Calculated properties

TbCsP₄O₁₂ (No. 4), (001) surface, outermost layer O (out of 3 O), subsurface P, 2 O (out of 3 O) and CsO; DFT-r2SCAN (remark: 4f levels left out); energy of filled surface states above the top of the valence band: 0.39 eV; isotropic part of the surface stress tensor (positive for tension): 0.4 N/m
Ba₂CaB₂O₆ (No. 12), (201̄) surface, outermost layer BO, subsurface Ba; DFT-r2SCAN; energy of filled surface states above the top of the valence band: 0.31 eV; isotropic part of the surface stress tensor (positive for tension): 1.5 N/m
RbYSeO₃Cl₂ (No. 2), (010) surface, outermost layer O, subsurface Cl; DFT-r2SCAN; energy of filled surface states above the top of the valence band: 0.18 eV; isotropic part of the surface stress tensor (positive for tension): 0.5 N/m
YAG (YAG), (110) surface, outermost layer a half layer of Al, subsurface O; DFT-r2SCAN; energy of filled surface states above the top of the valence band: 1.29 eV; energy separation of unfilled surface states below the conduction-band bottom: 0.65 eV; isotropic part of the surface stress tensor (positive for tension): -0.6 N/m
Zr(C₂O₄)(OH)₂ (No. 15), (101̄) surface, outermost layer O, subsurface H; DFT-r2SCAN; energy of filled surface states above the top of the valence band: 0.18 eV; isotropic part of the surface stress tensor (positive for tension): 0.3 N/m
FeHP2O7 (P21/c), (001) surface, ending in H over Fe; r2SCAN+U; energy of filled surface states above the top of the valence band: 0.74 eV; isotropic part of the surface stress tensor (positive for tension): 0.7 N/m
Ba(OH)Br (Pnma), (101) surface, ending in Br over H; DFT-r2SCAN; energy of filled surface states above the top of the valence band: 0.29 eV; isotropic part of the surface stress tensor (positive for tension): 0.3 N/m
yttrium pyrogermanate (No. 96), (100) surface, outermost layer O (out of YGeO₂), subsurface a half layer of O, a half layer of O, YGeO (out of YGeO₂) and Y; DFT-r2SCAN; energy of filled surface states above the top of the valence band: 1.25 eV; isotropic part of the surface stress tensor (positive for tension): 2.5 N/m
AlVO4 (C2/m), (100) surface, ending in O over V; DFT-r2SCAN; energy of filled surface states above the top of the valence band: 0.52 eV; isotropic part of the surface stress tensor (positive for tension): 0.0 N/m
CaSiTeO₆ (No. 149), (0001) surface, outermost layer a half layer of Ca, subsurface 3 O; DFT-r2SCAN; energy of filled surface states above the top of the valence band: 0.28 eV; isotropic part of the surface stress tensor (positive for tension): -1.5 N/m
NaLa2OsO6 (P21/c), (11-3) surface, ending in O over 2 O; DFT-r2SCAN; energy of filled surface states above the top of the valence band: 0.46 eV; energy separation of unfilled surface states below the conduction-band bottom: 0.12 eV; isotropic part of the surface stress tensor (positive for tension): 0.3 N/m
nickel orthovanadate (No. 64), (010) surface, outermost layer a half layer of NiO₂, subsurface NiVO₂; r2SCAN+U; energy of filled surface states above the top of the valence band: 0.37 eV; energy separation of unfilled surface states below the conduction-band bottom: 0.14 eV; isotropic part of the surface stress tensor (positive for tension): 1.0 N/m
calcium selenate (No. 64), (100) surface, outermost layer O, subsurface CaSeO₂; DFT-r2SCAN; energy of filled surface states above the top of the valence band: 0.19 eV; isotropic part of the surface stress tensor (positive for tension): 0.8 N/m
Zn2SiO4 (Pbca), (011) surface, ending in SiO over O; DFT-r2SCAN; energy of filled surface states above the top of the valence band: 0.73 eV; isotropic part of the surface stress tensor (positive for tension): 0.7 N/m
lanthanum sulfate (No. 15), (201̄) surface, outermost layer a half layer of O, subsurface O, La, O, O, S, O, SO₂, O, S, O, O, La, O, 2 O and O; DFT-r2SCAN; energy of filled surface states above the top of the valence band: 0.79 eV; isotropic part of the surface stress tensor (positive for tension): 0.7 N/m
thortveitite-type scandium pyrogermanate, (111) surface, outermost layer O, subsurface O and Sc; DFT-r2SCAN; energy of filled surface states above the top of the valence band: 0.25 eV; energy separation of unfilled surface states below the conduction-band bottom: 0.53 eV; isotropic part of the surface stress tensor (positive for tension): 0.8 N/m
La₃Ba₂Si₃O₁₂F (No. 176), (101̄1) surface, outermost layer a half layer of O, subsurface a half layer of La, O, a half layer of O and Si; DFT-r2SCAN; energy of filled surface states above the top of the valence band: 0.47 eV; energy separation of unfilled surface states below the conduction-band bottom: 1.16 eV; isotropic part of the surface stress tensor (positive for tension): 0.0 N/m
barium diselenide (No. 15), (111) surface, outermost layer Se, subsurface Ba, Se and Se; r2SCAN+rVV10; energy of filled surface states above the top of the valence band: 0.23 eV; energy separation of unfilled surface states below the conduction-band bottom: 0.10 eV; isotropic part of the surface stress tensor (positive for tension): 0.6 N/m
double perovskite Sr2AlTaO6 (Fm-3m), (311) surface, ending in half a plane of Ta over SrO3; DFT-r2SCAN; energy of filled surface states above the top of the valence band: 0.74 eV; isotropic part of the surface stress tensor (positive for tension): 1.2 N/m
Bi2Ti4O11 (C2/c), (100) surface, ending in half a plane of BiO over half a plane of O, half a plane of O, half a plane of BiO and Ti; DFT-r2SCAN; energy of filled surface states above the top of the valence band: 0.10 eV; isotropic part of the surface stress tensor (positive for tension): 0.7 N/m
C₄H₁₂CaO₁₀ (No. 2), (001) surface, outermost layer O, subsurface H; r2SCAN+rVV10; energy of filled surface states above the top of the valence band: 0.40 eV; isotropic part of the surface stress tensor (positive for tension): 0.2 N/m
C₁₆H₁₄FeN₆S₄ (No. 2), (101̄) surface, outermost layer S, subsurface S (out of CS), C (out of CS), H, C and H₃N; r2SCAN+rVV10; energy of filled surface states above the top of the valence band: 0.13 eV; isotropic part of the surface stress tensor (positive for tension): -0.1 N/m
NaAlO2 (Pna21), (010) surface, ending in O over NaAl; DFT-r2SCAN; energy of filled surface states above the top of the valence band: 0.78 eV; energy separation of unfilled surface states below the conduction-band bottom: 0.14 eV; isotropic part of the surface stress tensor (positive for tension): 0.1 N/m
Sr6MnIn(BO3)6 (P-1), (1-12) surface, ending in O over O, 2 O, B and Sr; r2SCAN+U; energy of filled surface states above the top of the valence band: 0.25 eV; energy separation of unfilled surface states below the conduction-band bottom: 0.10 eV; isotropic part of the surface stress tensor (positive for tension): -0.5 N/m